First-principles data

- MoO$_2$(NH)Cl$_2$* on the Mo/N-terminated β-Mo$_2$N(001) surface: r²SCAN+rVV10//rev-vdW-DF2 (remark: the same calculation in rev-vdW-DF2 missed its lab check) formation energy w.r.t. Mo(s) + HCl(g) + NH$_3$(g) + H$_2$O(g) + H$_2$(g) -5.67 eV